vdW-DF-C09 run on RbLiCrO4 (P31c), H substituting for O (5-fold site), 1 in 24 finished: net spin moment of the cell = 1 μB, largest spin moment on one atom = 0.778 μB
DFT-r2SCAN run on phi-AgIn2, Nb incorporated on the In sublattice (Nb_In), 1 of 16 replaced finished: substitution energy = 1.60 eV
DFT-HSE06 run on Zr3Ge3N8 (#44) finished: calculated widest gap near the Fermi level = 1.838 eV, calculated gap between filled and empty levels = 1.838 eV
PET-OMat-S (machine-learned potential) run on La3YN4 (#221) finished: volume = 17.8 Å³/atom
MS0 run on TiPtS2Se2 (#6), neutral Pt-on-Se antisite (Pt_Se) (next to 1 Pt and 2 Ti), pure-element reservoirs, 24-atom supercell (remark: doubtful: it includes the strain energy of another functional's geometry) finished: defect formation energy = 1.72 eV
DFT-PBEsol run on In2Al3PAs4 (#119), Ge incorporated on the As sublattice (Ge_As) (site 1 of 2), 1 of 12 replaced finished: substitution energy = 1.46 eV
DFT-PBEsol run on Cu5GaAl2 (#139), (100) facet, thickness t = 8.4 Å finished: work function = 4.70 eV
r2SCAN+SOC run on Mg4PdAu2 (#166), (0001) facet, thickness t = 14.6 Å (remark: doubtful) finished: work function = 3.45 eV